First-principles data

crystal & case & method & remark & result \\
\hline
free-standing Hf0.5Zr0.5O2 slab (parent phase: polar orthorhombic Pca21, orientation: (001), cation layers: 2) & spontaneous polarization along c, Hf/Zr/Hf/Zr plane sequence, top and bottom surfaces each with 2 H2O added per 26 Å² & r2SCAN+rVV10 & not checked against measurements; it may have no barrier to the lower form; only metastable & mean bond length in cation layer 1 (counted from the polarization's positive face) 2.134 Å; mean bond length in cation layer 2 (counted from the polarization's positive face) 2.198 Å \\
a free-standing (101) film of 16 cation layers cut from polar orthorhombic (Pca21) HfO2 & polar axis c, bare, faces named by its polarization as cut & r2SCAN+rVV10 & not checked against measurements; the film left that phase as it relaxed, and what it became depends on the search; the phase may yet survive in DFT; a lower form may have been missed & mean bond length in cation layer 1 (counted from the polarization's positive face) 2.037 Å; mean bond length in cation layer 2 (counted from the polarization's positive face) 2.081 Å; mean bond length in cation layer 3 (counted from the polarization's positive face) 2.109 Å; mean bond length in cation layer 4 (counted from the polarization's positive face) 2.100 Å; mean bond length in cation layer 5 (counted from the polarization's positive face) 2.104 Å; mean bond length in cation layer 6 (counted from the polarization's positive face) 2.114 Å \\
slab model of the monoclinic ZrO2 (-111) surface (P21/c, free-standing, 5 cation layers) & double-sided NH3 adsorption, 1 per side per 44 Å² cell & r2SCAN+rVV10 & not checked against measurements & mean bond length in cation layer 1 (counted from the surface, mean of both faces) 2.141 Å; mean bond length in cation layer 2 (counted from the surface, mean of both faces) 2.144 Å; mean bond length in cation layer 3 (counted from the surface, mean of both faces) 2.144 Å \\
a free-standing (001) film of 6 cation layers cut from anatase (I41/amd) TiO2 & 2×2 cell, with 3 × (O replaced by NH) on each face per 57 Å² cell & r2SCAN+rVV10 & not checked against measurements & mean bond length in cation layer 1 (counted from the surface, mean of both faces) 1.916 Å; mean bond length in cation layer 2 (counted from the surface, mean of both faces) 1.951 Å; mean bond length in cation layer 3 (counted from the surface, mean of both faces) 1.945 Å \\
free-standing GeO2 in the rutile structure (P42/mnm, (001) slab, thickness = 9 cation layers) & nothing adsorbed on either face & r2SCAN+rVV10 & not checked against measurements & mean bond length in cation layer 1 (counted from the surface, mean of both faces) 1.792 Å; mean bond length in cation layer 2 (counted from the surface, mean of both faces) 1.933 Å; mean bond length in cation layer 3 (counted from the surface, mean of both faces) 1.886 Å; mean bond length in cation layer 4 (counted from the surface, mean of both faces) 1.895 Å; mean bond length in cation layer 5 (counted from the surface, mean of both faces) 1.883 Å \\
free-standing (110) film of 8 cation layers cut from zinc blende (F-43m) ZnO & indices based on a 4.5 × 4.5 × 4.5 Å unit cell, bare surfaces & r2SCAN+rVV10 & not checked against measurements & mean bond length in cation layer 1 (counted from the surface, mean of both faces) 1.877 Å; mean bond length in cation layer 2 (counted from the surface, mean of both faces) 1.968 Å; mean bond length in cation layer 3 (counted from the surface, mean of both faces) 1.972 Å; mean bond length in cation layer 4 (counted from the surface, mean of both faces) 1.969 Å \\
isolated Al2O3(001) slab of 6 cation layers built from the θ phase (C2/m) & indexed with a = 11.8 Å, b = 2.9 Å, c = 5.6 Å, (2×1) slab, each surface with 2 adsorbed HCl per 34 Å² & r2SCAN+rVV10 & not checked against measurements & mean bond length in cation layer 1 (counted from the surface, mean of both faces) 1.882 Å; mean bond length in cation layer 2 (counted from the surface, mean of both faces) 1.851 Å; mean bond length in cation layer 3 (counted from the surface, mean of both faces) 1.851 Å \\